DFT results

Task: estimate the DFT-r2SCAN result for Al2FeLa6 in P-62m.
Answer: mean Bader charge on lanthanum atoms 0.82 e, mean Bader charge on iron atoms -1.59 e and mean Bader charge on aluminum atoms -1.65 e

Task: estimate the DFT-r2SCAN result for KNOF2 in Pnma.
Answer: mean Bader charge on potassium atoms 0.90 e, mean Bader charge on nitrogen atoms 0.86 e, mean Bader charge on oxygen atoms -0.41 e and mean Bader charge on fluorine atoms -0.67 e

Q: What does r2SCAN+rVV10 give for Sn2Sr2AsP in P4mm?
A: The mean Bader charge on strontium atoms is 1.44 e, the mean Bader charge on tin atoms is 0.05 e, the mean Bader charge on arsenic atoms is -1.45 e and the mean Bader charge on phosphorus atoms is -1.52 e.

Q: What does DFT-r2SCAN give for HfPdAl in P-62c?
A: The mean Bader charge on hafnium atoms is 1.63 e, the mean Bader charge on palladium atoms is -2.69 e and the mean Bader charge on aluminum atoms is 1.06 e.

Q: What does DFT-r2SCAN give for Ir2Co8Fe in C2/m?
A: The mean Bader charge on iron atoms is 0.31 e, the mean Bader charge on cobalt atoms is 0.13 e and the mean Bader charge on iridium atoms is -0.67 e.

Task: estimate the r2SCAN+U result for IrMn2O6 in Pnnm.
Answer: mean Bader charge on manganese atoms 1.98 e, mean Bader charge on iridium atoms 1.92 e and mean Bader charge on oxygen atoms -0.98 e

Task: estimate the DFT-r2SCAN result for InTa3O9 in P21/m.
Answer: mean Bader charge on indium atoms 2.05 e, mean Bader charge on tantalum atoms 3.05 e and mean Bader charge on oxygen atoms -1.24 e

Task: estimate the DFT-r2SCAN result for Zn7Mg12Sr2 in P-6.
Answer: mean Bader charge on strontium atoms 1.32 e, mean Bader charge on magnesium atoms 1.32 e and mean Bader charge on zinc atoms -2.63 e